DFT results

When the Si-terminated NiSi2(111) surface reaction Cp → cyclo[CCHCHCHCH] + H (all species adsorbed) is calculated with optB88-vdW//rev-vdW-DF2 (remark: not checked against measurements), the reaction energy relative to isolated adsorbed species, without coadsorbate interactions is 0.13 eV.

When an isolated pair of neutral Ca and Ti atoms (lowest electronic state found, relative to the separate atoms) is calculated with scalar-relativistic CCSD(T) (remark: not checked against measurements), the interatomic potential energy U(r) at r = 0.6 Å is 538.1 eV, the interatomic potential energy U(r) at r = 0.7 Å is 320.5 eV, the interatomic potential energy U(r) at r = 0.8 Å is 191.7 eV, the interatomic potential energy U(r) at r = 0.9 Å is 121.7 eV, the interatomic potential energy U(r) at r = 1 Å is 81.81 eV and the interatomic potential energy U(r) at r = 1.1 Å is 54.67 eV.

When the reaction SiH2Cl2* → SiH2Cl* + Cl* on Si-terminated NbSi2(10-12) precovered with 5.2 I per nm² (1.53 nm² cell) is calculated with optB88-vdW//rev-vdW-DF2 (remark: not checked against measurements; the surface itself rearranges), the reaction energy relative to isolated adsorbed species, without coadsorbate interactions is -0.59 eV.

When a defect pair of hafnium substituting for silicon and carbon substituting for silicon in β-Si3N4 (charge -2, C1 symmetry, local vibrational mode: the 2nd highest of 2, mainly a stretch of N-C) is calculated with PBEsol at r²SCAN's lattice, the ω_harm is 1238 1/cm.

When a recoiling C atom in SiC (F-43m, No. 216) (E_PKA = 18.8 eV, one run, T = 0 K, 184 atoms, CN = 4 (Si), initial velocity ≈3° off [100] and 52° off the PKA→bonded neighbor vector, impact parameter b = 0.2 Å to C 4.3 Å ahead) is calculated with r²SCAN molecular dynamics, the recoil atom kinetic energy after 271.61 fs is 0.11 eV.

We ran RPBE on r²SCAN geometries on ruthenium diffusion via vacancies in MoC (P-6m2, No. 187) (substitutional on the C site, paired with V_C) (remark: not checked against measurements; an upper bound; activation energies built on it missed their lab check) and found that its E_m in the (001) plane is 2.84 eV, its E_m (3D), upper bound is 4.19 eV and its E_saddle,max (solute hops) − E_min (solute–vacancy pair) is 1.00 eV.

When C trapped at a vacancy in Pd (Fm-3m) (C next to 5 Pd) is calculated with r²SCAN (remark: run without spin, though r2SCAN would give the crystal moments), the QTAIM atomic charge q(C) is -0.29 e and the QTAIM atomic basin volume of C is 7.9 Å^3.

We ran r²SCAN+rVV10//rev-vdW-DF2 on the reaction C2H5* + O* → C2H4* + OH* on Ir(211) (remark: the same calculation in rev-vdW-DF2 missed its lab check) and found that its ΔE‡ from the separately adsorbed reactants is 1.50 eV.

When a surface Al atom (bonded to 5 O and F; 3.2 Å below the surface's top heavy atom; one of 10 alike) of fluorinated α-Al2O3(1-102), with 8.2 terminal F and 8.2 bridging F per nm² is calculated with HSE06 ΔSCF on r²SCAN+rVV10 geometries (remark: its lab check passed, but had no case like this; the surface is metastable, as it has a lower form), the ΔBE(Al 2p3/2) vs. the substrate peak is 0.31 eV.

When the reaction H2* + I* → HI* + H* on Al-terminated Al3Ti(110) is calculated with optB88-vdW//rev-vdW-DF2 (remark: the same calculation in rev-vdW-DF2 missed its lab check), the ΔE‡ from the separately adsorbed reactants is 1.51 eV.

When atomic Al adsorbed on Al/Ni-terminated NiAl(110) is calculated with rev-vdW-DF2 (remark: this method missed its lab check), the formation energy relative to Al(s) is 0.18 eV.

When gaseous AlCl(NH2)⁺ (singlet, cation of: amidochloroaluminium) is calculated with ωB97X-D3(BJ), the ZPVE is 0.734 eV, the min. harmonic vib. freq. is 150 1/cm and the highest harmonic vibrational frequency is 3656 1/cm.

When AlI2 on Al/Rh-terminated RhAl(110) is calculated with RPBE//rev-vdW-DF2 (remark: the same calculation in rev-vdW-DF2 missed its lab check; a pose with a barely broken bond is lower; some starts fell apart, so it may be short-lived), the energy of formation from Al(s), HI(g) and H2(g) is -3.27 eV.

When a defect pair of the hydrogen interstitial and titanium substituting for aluminum in AlN (lowest-energy structure taken separately for each charge) is calculated with r²SCAN (remark: not checked against measurements), the lowest principal value of the force dipole tensor at defect charge q = -1, Fermi level at the top of the valence band (positive when it dilates the crystal) is 4.8 eV, the second-largest principal value of the elastic dipole tensor P_ij at q = -1 with the Fermi level at the valence band edge (positive sign for expansion) is 14.6 eV and the elastic dipole tensor, max. principal value (q = -1, E_F at VBM, > 0 for expansion) is 14.7 eV.

When S at the Σ7 (321)[-111] symmetric tilt grain boundary in bcc Mo (interstitial, 2.69 solute atoms per nm²) is calculated with LAK + Landauer transport (remark: the same calculation in r2SCAN missed its lab check on pure metals' clean boundaries; may not be converged), the added area-specific resistance vs. the undoped boundary is 0.29 fΩ m², the ASR (area-specific resistance) is 1.09 fΩ m², the mean electron reflection probability is 55.5 % and the Landauer conductance per unit area is 0.5087 ×10¹⁵ S/m².

When a Ga atom (with a share of the trapped electrons; neighbours O at 1.89, 1.97 and 2.01 Å; nearest metal Zn at 2.45 Å; 1.55 Å from the defect) at an O vacancy (charge 0; the missing O was bonded to 1 Ga and 3 Zn; nearest metals Zn at 1.5 Å, Ga at 1.6 Å, Zn at 2.2 Å, Zn at 2.6 Å and Zn at 2.8 Å) in In-Ga-Zn oxide (amorphous, 1:1:4 metal atomic ratio) is calculated with r²SCAN (remark: a learned potential made the glass; includes a lasting rearrangement of the glass), the change in atomic-sphere s occupancy Δn_s (same atom, with the defect minus without) is 0.14.

When TaN (P-6m2) (WC-type structure, in compression along [2-1-10], other stresses relaxed) is calculated with r²SCAN (remark: past the first instability in r2SCAN), the minimum Christoffel stiffness over all directions and polarizations (22% strain in compression) is -26.9 GPa and the minimum Christoffel stiffness over all directions and polarizations (22.8% strain in compression) is -46.2 GPa.

When the gas-phase dissociative electron attachment e⁻ + ZrH → Zr⁻ + H is calculated with PBE0-D3(BJ)//ωB97X-D3(BJ) (remark: not checked against measurements; a ground state's spin is unsure; an atom's spin-orbit lowering may be too small), the thermochemical threshold at 0 K is 2.21 eV.

We ran transition-state theory on ωB97M-V//PBE0-D3(BJ) on the gas-phase reaction Ti(OiPr)4 + H2S → Ti(OiPr)3(SH) + iPrOH (remark: not checked against measurements; the saddle lies below the separated products; the barrier from the reactants' complex may be much higher) and found that its log10 of the pseudo-first-order rate constant in s⁻¹ at 100 Pa of co-reactant and 200 °C is -2.2, its log10 of the pseudo-first-order rate constant in s⁻¹ at 100 Pa of co-reactant and 300 °C is -1.5 and its log10 of the pseudo-first-order rate constant in s⁻¹ at 100 Pa of co-reactant and 400 °C is -1.0.

We ran r²SCAN on the nitrogen interstitial in cubic Y2O3 (remark: the guest may have taken a host atom's site) and found that its Bader charge of the N atom in charge state -3 is -1.87 e.

When the Ni_5 cluster on a 1T-HfS2 monolayer (best structure from the search, no reaction with the substrate) is calculated with GGA-PBEsol (remark: the same calculation in r2SCAN+rVV10 missed its lab check; rests on an intact structure that is metastable against reacting with the surface), the E_b/n relative to isolated adatoms (positive = attractive) is -0.41 eV, the dissociation energy for loss of one atom as an isolated adatom is -0.46 eV, the E/atom above the bulk metal is 0.62 eV, the per-atom atomization energy of the supported cluster, to free atoms and the bare surface is 4.83 eV and the ΔE of fission into supported clusters of size 3 and 2 is -0.05 eV.

When Si/Ti-terminated C54-TiSi2(131) with one Si atom 2.8 Å below the surface replaced by Pt (shortest axis a, longest axis c) is calculated with RPBE on rescaled rev-vdW-DF2 geometries (remark: the same calculation in rev-vdW-DF2 missed its lab check on pure metals), the formation energy of substitutional Pt on the Si site (referenced to the elemental solids) is 0.21 eV and the energy of the impurity at this site relative to the same kind of site 4.6 Å deep (negative means more stable here) is -0.47 eV.

We ran HSE06 (relaxed in HSE06) on an intact O2 molecule in the interstitial space of amorphous In–Ga–Zn oxide (In/Ga/Zn = 2/1/2) (void-edge site that at charge 0 holds triplet O2 bound end-on to Zn, O–Zn = 2.45 Å, distal O not bonded to a metal) (remark: a learned potential made the glass; not checked against measurements, and a related check on crystals missed; one site in one model; includes a lasting rearrangement of the glass) and found that its (0/-2) thermodynamic transition level below the conduction band edge is 0.48 eV and its (0/-1) thermodynamic transition level below the conduction band edge is 0.69 eV.

When the gas-phase dissociative electron attachment e⁻ + AlF(OH)2 → Al(OH)2⁻ + F is calculated with B2GP-PLYP-D3(BJ)//ωB97X-D3(BJ) (remark: not checked against measurements), the thermochemical threshold at 0 K is 5.38 eV.